Computed values

| Crystal | Space group | System | Method | Remark | Result |
|---|---|---|---|---|---|
| La2AlRuO6 | P4/mmm | - | WC | - | theoretical bandgap 0.00 eV |
| Ag2CuSn | P3m1 | at 6 GPa | DFT-r2SCAN | - | mean atomic volume 17.1 Å³/atom |
| Ti2AuCuSi4 | P-4m2 | at 5 GPa | DFT-PBEsol | - | change in cell volume -3.196 % |
| Pb2Hf2P3Cl3 | P-6m2 | - | r2SCAN+SOC | - | heat of formation -0.70 eV atom⁻¹ |
| Sr3AsSb | Pm-3m | at 1.5 GPa | DFT-HSE06 | - | theoretical bandgap 0.90 eV |
| V12AlSn3 | Pmmm | at 5 GPa | DFT-r2SCAN | doubtful | average DOS within approximately ±0.4 eV of the Fermi level 1.131 states/eV per atom |
| yttrium dicarbide | P6/mmm | on the lattice of YB2 | DFT-r2SCAN | - | average DOS within approximately ±0.2 eV of the Fermi level 0.413 states/eV per atom |
| HfZrSe4 | P-3m1 | +2.25% biaxial strain in the (0001) plane | PET-OMat-S+D3(BJ) (machine-learned potential) | - | mean atomic volume 25.1 Å³/atom |
| Zr2SnGeO8 | Cmm2 | - | DFT-PBEsol | - | theoretical density 5.901 g/cc; mean nearest-neighbour (NN) spacing 1.984 angstrom; cell parameter a 6.670 angstrom; lattice parameter b 6.691 angstrom |
| Mo4S6TeSe | - | nanosheet | DFT-PBEsol | doubtful | IP 6.03 eV |
| Ti2HfCN2 | Immm | at 12 GPa | vdW-DF-C09 | - | average DOS within approximately ±0.2 eV of the Fermi level 0.315 states/eV per atom |
| Sn2GeSi | P3m1 | - | DFT-PBEsol | - | cell parameter a 4.253 angstrom; lattice parameter c 14.11 angstrom; theoretical density 5.082 g/cc; mean nearest-neighbour (NN) spacing 2.564 angstrom |